| Formula | Space group | Case | Theory | Remark | Result |
|---|---|---|---|---|---|
| diamond cubic Si | Fd-3m | Ta on Si's site, charge -1, spin 1, about Td symmetry, nucleus: Si with 4 Si at 2.34 to 2.36 Å, 3.89 Å from the atom with the most spin, mean of 12 alike | DD-PBE0 on HSE06 geometries | - | net spin on the atom (in its Voronoi cell) 0.018 electrons |
| gallium monoarsenide (GaAs) | - | fluorine at the arsenic position, charge +1, spin 1/2, about Cs symmetry, nucleus: Ga with 4 As at 2.45 to 2.47 Å, 4.06 Å from the atom with the most spin | DD-PBE0 on HSE06 geometries | this charge is never the stable one | net spin on the atom (in its Voronoi cell) 0.021 electrons |
| 4H-carborundum | - | iron at the silicon position, 4H polytype, charge 0, spin 2, on the hexagonal site of Si, about Cs symmetry, nucleus: Si with 4 C at 1.87 to 1.89 Å, 3.1 Å from the atom with the most spin, mean of 4 alike | DD-PBE0 on HSE06 geometries | - | net spin on the atom (in its Voronoi cell) 0.022 electrons |
| β-trisilicon tetranitride | - | zinc at the silicon position, charge 0, spin 1, about Cs symmetry, nucleus: Si with 4 N at 1.72 to 1.73 Å, 4.1 Å from the atom with the most spin, mean of 2 alike | DD-PBE0 on HSE06 geometries | - | net spin on the atom (in its Voronoi cell) -0.002 electrons |
| monoclinic hafnium(IV) oxide | #14 | copper in an interstitial position, charge 0, spin 1/2, about C1 symmetry, nucleus: Hf with 7 O at 2.08 to 2.30 Å and 1 Cu at 2.57 Å, 2.57 Å from the atom with the most spin | HSE06 | this charge is never the stable one | net spin on the atom (in its Voronoi cell) 0.157 electrons; net s spin on the atom (in its PAW sphere) 0.002 electrons; net p spin on the atom (in its PAW sphere) 0.004 electrons; net d spin on the atom (in its PAW sphere) 0.140 electrons |
| α-quartz silicon(IV) oxide | - | complex of magnesium at the silicon position and fluorine in an interstitial position, charge -2, spin 1/2, about C1 symmetry, nucleus: Si with 4 O at 1.64 to 1.69 Å and 1 F at 1.77 Å, 1.67 Å from the atom with the most spin | r²SCAN on HSE06 geometries | - | net spin on the atom (in its Voronoi cell) -0.016 electrons |